| crystal | theory | remark | result |
|---|---|---|---|
| AlSb on a-Al2O3 | r²SCAN | a learned potential made the glass; this method failed a lab check: effective work function on HfO₂ | effective gate work function φ_m,eff 3.57 eV |
| Pt3Lu on amorphous Al2O3 | r²SCAN | a learned potential made the glass; this method failed a lab check: effective work function on HfO₂ | effective gate work function φ_m,eff 4.64 eV |
| TcSi3 on amorphous HfO2 | r²SCAN | a learned potential made the glass; this method failed a lab check: effective work function on HfO₂ | effective gate work function φ_m,eff 3.87 eV |
| Ir3Zr on a-ZrO2 | r²SCAN | a learned potential made the glass; this method failed a lab check: effective work function on HfO₂ | effective gate work function φ_m,eff 4.37 eV |
| W3Ta on amorphous ZrO2 | r²SCAN | a learned potential made the glass; this method failed a lab check: effective work function on HfO₂ | effective gate work function φ_m,eff 3.95 eV |
| MoTa on a-SiO2 | r²SCAN | a learned potential made the glass | effective gate work function φ_m,eff 3.93 eV; vacuum work function of the separated metal slab 3.97 eV; work per unit area to separate the interface without relaxation 2.04 J/m^2 |
| Tl3Lu on amorphous HfO2 | r²SCAN | a learned potential made the glass; this method failed a lab check: effective work function on HfO₂ | effective gate work function φ_m,eff 3.45 eV |
| Pt3Ba on a-SiO2 | r²SCAN | a learned potential made the glass | effective gate work function φ_m,eff 3.10 eV; vacuum work function of the separated metal slab 2.09 eV; work per unit area to separate the interface without relaxation 0.968 J/m^2 |
| TiSi on amorphous Al2O3 | r²SCAN | a learned potential made the glass; this method failed a lab check: effective work function on HfO₂ | effective gate work function φ_m,eff 3.85 eV |
| AgCa on a-ZrO2 | r²SCAN | a learned potential made the glass; this method failed a lab check: effective work function on HfO₂ | effective gate work function φ_m,eff 3.56 eV |
| Cu3Nb on a-SiO2 | r²SCAN | a learned potential made the glass | effective gate work function φ_m,eff 4.17 eV; vacuum work function of the separated metal slab 4.19 eV; work per unit area to separate the interface without relaxation 0.701 J/m^2 |
| HfV on a-HfO2 | r²SCAN | a learned potential made the glass; this method failed a lab check: effective work function on HfO₂ | effective gate work function φ_m,eff 3.62 eV |
| PtZr on a-HfO2 | r²SCAN | a learned potential made the glass; this method failed a lab check: effective work function on HfO₂ | effective gate work function φ_m,eff 3.65 eV |
| Ti3Ru on a-Al2O3 | r²SCAN | a learned potential made the glass; this method failed a lab check: effective work function on HfO₂ | effective gate work function φ_m,eff 3.67 eV |
| TiTl on a-ZrO2 | r²SCAN | a learned potential made the glass; this method failed a lab check: effective work function on HfO₂ | effective gate work function φ_m,eff 3.81 eV |
| BaW on amorphous Al2O3 | r²SCAN | a learned potential made the glass; this method failed a lab check: effective work function on HfO₂ | effective gate work function φ_m,eff 3.33 eV |
| AgTc on amorphous ZrO2 | r²SCAN | a learned potential made the glass; this method failed a lab check: effective work function on HfO₂ | effective gate work function φ_m,eff 4.05 eV |
| AlSn on amorphous Al2O3 | r²SCAN | a learned potential made the glass; this method failed a lab check: effective work function on HfO₂ | effective gate work function φ_m,eff 3.94 eV |
| ScSi on a-Al2O3 | r²SCAN | a learned potential made the glass; this method failed a lab check: effective work function on HfO₂ | effective gate work function φ_m,eff 3.53 eV |
| Sn3Al on a-HfO2 | r²SCAN | a learned potential made the glass; this method failed a lab check: effective work function on HfO₂ | effective gate work function φ_m,eff 3.82 eV |
| Rh3Ni on amorphous ZrO2 | r²SCAN | a learned potential made the glass; this method failed a lab check: effective work function on HfO₂ | effective gate work function φ_m,eff 4.76 eV |
| Os3Mn on a-Al2O3 | r²SCAN | a learned potential made the glass; this method failed a lab check: effective work function on HfO₂ | effective gate work function φ_m,eff 4.54 eV |
| Ta3V on amorphous ZrO2 | r²SCAN | a learned potential made the glass; this method failed a lab check: effective work function on HfO₂ | effective gate work function φ_m,eff 4.05 eV |
| Ba3Ni on a-ZrO2 | r²SCAN | a learned potential made the glass; this method failed a lab check: effective work function on HfO₂ | effective gate work function φ_m,eff 3.52 eV |
| CdW on a-HfSiO4 | r²SCAN | a learned potential made the glass; this method failed a lab check: effective work function on HfO₂ | effective gate work function φ_m,eff 3.98 eV |
| SnTa on a-ZrO2 | r²SCAN | a learned potential made the glass; this method failed a lab check: effective work function on HfO₂ | effective gate work function φ_m,eff 4.31 eV |
| Be3Co on a-ZrO2 | r²SCAN | a learned potential made the glass; this method failed a lab check: effective work function on HfO₂ | effective gate work function φ_m,eff 3.73 eV |
| Sn3Tc on a-ZrO2 | r²SCAN | a learned potential made the glass; this method failed a lab check: effective work function on HfO₂ | effective gate work function φ_m,eff 4.27 eV |
| Zr3Pt on a-Al2O3 | r²SCAN | a learned potential made the glass; this method failed a lab check: effective work function on HfO₂ | effective gate work function φ_m,eff 3.78 eV |
| Lu3Au on a-HfO2 | r²SCAN | a learned potential made the glass; this method failed a lab check: effective work function on HfO₂ | effective gate work function φ_m,eff 3.32 eV |
| MoRh on a-ZrO2 | r²SCAN | a learned potential made the glass; this method failed a lab check: effective work function on HfO₂ | effective gate work function φ_m,eff 4.25 eV |
| Al3Au on a-SiO2 | r²SCAN | a learned potential made the glass | effective gate work function φ_m,eff 4.17 eV; vacuum work function of the separated metal slab 4.19 eV; work per unit area to separate the interface without relaxation 0.999 J/m^2 |